Computed values

According to mBJ, trigonal TiO2 (space group P3121) (remark: doubtful) has a mh* (harmonic average over directions) of 2.371 m0. As measured, TiO2 (anatase, I41/amd) has a hole mass of 0.8 m_e.
At the PBE level, orthorhombic HfZrTi2S8 (space group Cmm2) (+2% (001) biaxial strain, out-of-plane dimension fixed) shows a mh* (harmonic average over directions) of 0.288 m0, a strain energy of 8.288 meV/atom and a mean in-plane stress σ∥ (positive = tensile) of 3.064 GPa.
According to PBEsol, tetragonal YGaAl2N4 (space group P-42m) (uniaxially strained by -0.5% along [001]) has a mh* (harmonic average over directions) of 1.652 m0, a strain energy of 0.109 meV/atom and a longitudinal stress in uniaxial tension (+) or compression (−) of -0.539 GPa.
At the r²SCAN level, Cd4MgSe5 (space group I-4m2) shows a mh* (harmonic average over directions) of 0.324 m0.
According to PBE, rhombohedral KNaNb2O6 (space group R3m) (under +2.4% shear between [0001] and [1-100]) (remark: doubtful) has a mh* (harmonic average over directions) of 1.630 m0.
At the LDA level, monoclinic MgZnO2 (space group Cm) (+2% (010) biaxial strain, out-of-plane dimension fixed) shows a mh* (harmonic average over directions) of 0.829 m0, a strain energy of 8.655 meV/atom and a mean in-plane stress σ∥ (positive = tensile) of 5.688 GPa.
According to PBEsol, a 2D sheet of In2GaSe3 (uniaxial Δa/a0 = -1%, with a the shortest lattice vector) has a mh* (harmonic average over directions) of 2.878 m0, a strain energy of 0.634 meV/atom and a uniaxial stress as force per unit width (positive for tension) of -0.576 N/m.
According to PBE, rhombohedral Mg4CdS5 (space group R3m) (constrained to the Mg4CdSe5 lattice) has a mh* (harmonic average over directions) of 0.658 m0.
According to PBE, tetragonal K2PbSnBr6 (space group P4/mmm) has a mh* (harmonic average over directions) of 0.110 m0.
At the r²SCAN level, monoclinic MnCl2 (space group C2/m) (remark: doubtful) shows a mh* (harmonic average over directions) of 1.827 m0.
At the LDA level, orthorhombic ScTaO4 (space group Cmc21) (remark: doubtful) shows a mh* (harmonic average over directions) of 1.444 m0.
According to PBE, monoclinic InGa3N4 (space group Cm) (-1% equibiaxial strain in (100)) has a mh* (harmonic average over directions) of 0.306 m0, a strain energy of 2.834 meV/atom and a mean in-plane stress σ∥ (positive = tensile) of -3.468 GPa.
According to revPBE, KYHf2O6 (space group Amm2) (on the lattice of KLaHf2O6) has a mh* (harmonic average over directions) of 1.700 m0.
According to WC, HfTi3O8 (space group C2/m) (+0.75% uniaxial strain along [001]) has a mh* (harmonic average over directions) of 2.805 m0.
According to PBEsol, SbAlP2 (space group Cm) (remark: doubtful) has a mh* (harmonic average over directions) of 0.521 m0.
At the PBEsol+SOC level, KLaSn2O6 (space group P4/mmm) (+1% biaxial strain in the (110) plane) (remark: doubtful) shows a mh* (harmonic average over directions) of 1.722 m0.